Simulation summary

| Formula | Space group | System | Functional | Remark | Result |
|---|---|---|---|---|---|
| clean Si(001)-(2×1) modelled with a four-dimer supercell | - | neutral Pb atom on Si's site, 1.18 nm² surface cell | HSE06-D3(BJ)//r2SCAN+rVV10 | r2SCAN+rVV10 missed its lab check | surface-layer segregation energy, referenced to the ninth layer, negative if favourable -1.64 eV; E(layer 2) − E(layer 9) -0.34 eV; E(layer 3, between dimer rows) − E(layer 9) -0.37 eV; energy of the atom in the third layer under a dimer row relative to the ninth layer -0.04 eV; segregation energy to the 4th atomic layer from the 9th, between the dimer rows (negative = energetically favored) -0.28 eV; E_seg(9→4), site below a dimer row, negative = favourable 0.17 eV |
| α-quartz SiO2 | P3221 | (V_O–S_O) defect complex, charge state -1, total spin 1/2, approximate point group C1 | DFT-HSE06 | a lower, rearranged state exists | integrated spin density summed over all O sites 0.30 electrons; integrated spin density summed over all S sites 0.03 electrons; integrated spin density summed over all Si sites 0.67 electrons |
| bare Ge(100), with buckled dimers (p(2×2)) | - | C atom (bonded to 2 F and C, and to Ge of the surface; C-F 1.36 to 1.37 Å, C-C 1.50 Å, C-surface Ge 2.03 Å) of intact adsorbed hexafluorobutadiene, coverage 0.78 per nm² | r2SCAN+rVV10 | - | perpendicular height above the outermost heavy atom of the adsorbate-free substrate 1.4 Å |
| Au(111) (clean surface) | - | ordered monolayer of the alcohol C8H18O (R-OH → RO* + ½ H2, R = octyl) | r2SCAN+rVV10 on rev-vdW-DF2 geometries | not checked against measurements; without the herringbone reconstruction; a small difference, which magnifies errors | ΔE per added molecule (3.92 → 4.58 molecules/nm², ΔE < 0 favorable) -0.1 eV; ΔE per added molecule (4.58 → 5.49 molecules/nm², ΔE < 0 favorable) 0.2 eV |
| non-crystalline In–Ga–Zn oxide with [In]:[Ga]:[Zn] = 2:1:3 | - | O atom (of a hydroxyl; neighbours In at 2.20 Å (which has 5 O), Zn at 2.26 Å (5 O), In at 2.40 Å (6 O); H at 1.005 Å; 1.0 Å from the defect) at interstitial H (charge +1; as a hydroxyl; nearest metals In at 2.5 Å, In at 2.6 Å, Ga at 2.6 Å, Zn at 2.7 Å and In at 2.7 Å) | r2SCAN ΔSCF | a learned potential made the glass; without the cell's charged background, about 0.2 eV higher per unit of positive charge | oxygen 1s core-level binding energy minus its mean value in the film without defects 1.28 eV |
| iron on the indium site with added hydrogen near the interface of a-HfO2 on a-In2O3 | - | 3.0 Å into the a-In2O3 from interface 1 | DFT-HSE06 | one site in one model; includes a wider rearrangement of the stack; not checked against measurements | passivation reaction energy referenced to H2 molecules, with the Fermi level at mid-gap of amorphous In2O3 (negative = exothermic) -2.40 eV |
| Pd(111) (clean surface) | - | ordered monolayer of the carboxylic acid C11H5F17O2 (R-COOH → RCOO* + ½ H2, R = 1H,1H,2H,2H-perfluorodecyl), grafting density 2.54 molecules/nm², 1 per simulation cell | rev-vdW-DF2 | this kind of calculation missed its lab check; r2SCAN+rVV10's magnetism here may be an artefact; without spin, though the layer may be magnetic | monolayer height, measured from the uncoated surface's highest atom to the molecules' highest atom with H omitted 11.6 Å |
| reaction CoCp2* → Co(cyclo[CCHCHCHCH])(Cp)* + H* on Co/Si-terminated CoSi(100) precovered with 3.8 I per nm² | - | surface cell area 1.56 nm² | optB88-vdW//rev-vdW-DF2 | the same calculation in rev-vdW-DF2 missed its lab check on clean surfaces' barriers; the search may have missed a lower arrangement of the layer; any barrier to entering the layer is left out | ETS − E(gas-phase reactant) -1.96 eV |